Simulation summary

Crystal & Space group & Case & Method & Remark & Result \\
\hline
RhSi & Pnma & tungsten atom occupying a rhodium lattice site & r²SCAN & - & q$_{Bader}$(W) 0.37 e; local magnetic moment on W 0.53 Bohr magnetons; relaxation volume ΔV$_{rel}$ 3.8 Å^3; shortest W-Si interatomic distance 2.48 angstrom; shortest W-Rh interatomic distance 2.82 angstrom \\
W(110), with half a layer of O in threefold hollows (2×1) & - & surface W atom (bonded to 2 O and 10 W, and to Cl of the adsorbate; 1.1 Å below the adsorbate-free surface's top heavy atom) beside reacted SiMe3Cl (split into C3H9Si (on O) and Cl (on W)), coverage 0.88 per nm² & r²SCAN on r²SCAN+rVV10 geometries & other products may be lower & atoms-in-molecules (AIM) charge on W in the ground state 0.74 e; final-state Bader charge of W, including the core-hole charge 0.20 e \\
additional tungsten atom in the amorphous Si$_{3}$N$_{4}$ matrix & - & q = +3, average of the lowest-energy sites of the cells & r²SCAN & a learned potential made the glass; the guest binds to a flaw of the glass in some cells & net atomic charge of W from Bader analysis 1.85 e; net magnetic moment (spin) 1 Bohr magnetons \\